| Compound | Space group | Case | Theory | Result |
|---|---|---|---|---|
| Ga2Co | P4/mmm, no. 123 | biaxially strained by -2% in the (110) plane | HSE | DOS near E_F (about ±0.2 eV) 0.391 states/eV per atom; ⟨v_F⟩ 7.051 10⁵ m/s |
| GaSb2BP4 | Pm, no. 6 | - | r²SCAN | calculated bandgap energy 1.06 eV |